With r2SCAN, we obtain for V_O near the a-La₂O₃/a-HfO₂ interface (a-La₂O₃ side, 1.5 Å from interface 2, local coordination 1 Hf + 2 La) (remark: one site in one model; shallow levels aren't counted; a lower structure may be missing) a preferred charge state for a Fermi level at the valence band top of amorphous La₂O₃ of 2 e and a defect charge state with the Fermi level at the conduction band edge of amorphous La₂O₃ of 0.00 e.
Calculations on V_O near the a-La₂O₃/a-SiO₂ interface (a-SiO₂ side, 1.5 Å from interface 2, local coordination 1 La + 2 Si) with TASK (remark: one site in one model; shallow levels aren't counted; includes a wider rearrangement of the stack) yield a preferred charge state for a Fermi level at the valence band top of amorphous La₂O₃ of 2 e and a defect charge state with the Fermi level at the conduction band edge of amorphous La₂O₃ of 0.00 e.